Simulation summary

* FeTi2Si2 (space group C2/m, No. 12), -3% biaxial strain in the (001) plane: PBEsol volume 13.2 Å³ per atom
* B4P3As (space group Amm2, No. 38): LDA volume 11.8 Å³ per atom
* MgMnMo2O8 (space group P2, No. 3), +1% biaxial strain in the (010) plane: HSE06 volume 11.3 Å³ per atom
* InAl5As3P3 (space group P3m1, No. 156), -1.5% uniaxial strain along [11-20]: HSE06 volume 22.3 Å³ per atom